We ran r2SCAN shifted to the HSE06 gap on Ba2YOsO6 (Fm-3m) and found that its α_dir(589 nm) is 0.00 per μm and its ideal solar cell efficiency for a 0.5 μm thick absorber with direct absorption only is 6.2 %.
We ran r2SCAN on Pd2PtAl3 (P4/mmm) and found that its orbital-resolved DOS at EF for Pd 4d (eV⁻¹ per Pd atom) is 0.19, its orbital-resolved DOS at EF for Pt 5d (eV⁻¹ per Pt atom) is 0.27 and its orbital-resolved DOS at EF for Al 3p (eV⁻¹ per Al atom) is 0.27.